free-standing ZrO2 slab (parent phase: antipolar orthorhombic Pbca, orientation: (211), cation layers: 5), 10.1 × 5.3 × 5.1 Å cell setting, +3% equibiaxial strain, adsorbate-free by one-shot HSE06 on r²SCAN+rVV10 orbitals and geometries (remark: not checked against measurements; it may have no barrier to the lower form; only metastable) -> γ_surf (mean of both faces, relative to the equally strained crystal) 1.17 J/m^2, total energy referenced to the zero-strain bulk monoclinic phase (space group P21/c) 481.0 meV per cation